Calculated properties

perovskite PrGaO3 was studied in DFT-HSE06 (remark: 4f levels left out), where its calculated smallest direct gap equals 5.56 eV.